Computed values

Compound & Space group & System & Functional & Remark & Formation energy [eV/atom] & expt. \\
\hline
tantalum arsenide & #63 & - & MS-B86bl & doubtful: it includes the strain energy of another functional's geometry & -0.50 & - \\
Zr2Ti2C3 & C2/m & - & WC & doubtful: it includes the strain energy of another functional's geometry & -0.91 & - \\
molybdenum sesquioxide & #167 & - & PBEsol & - & -1.82 & - \\
YSc$_{3}$In$_{2}$N$_{6}$ & #5 & - & TM & doubtful: it includes the strain energy of another functional's geometry & -1.24 & - \\
TaSnSe2 & P-6m2 & - & MACE-MPA-0 (machine-learned potential) & - & -0.62 & - \\
NbSn$_{2}$ & #140 & - & optPBE-vdW & doubtful: it includes the strain energy of another functional's geometry & -0.06 & - \\
Sn$_{2}$Te$_{2}$Se & #166 & nanosheet, 1 ML & rVV10 & - & -0.17 & - \\
alpha-calcium fluoride & - & - & LDA & doubtful: it includes the strain energy of another functional's geometry & -4.18 & formation enthalpy -1228 kJ/mol, or -4.2425 eV/atom (fluorite, 298.15 K) \\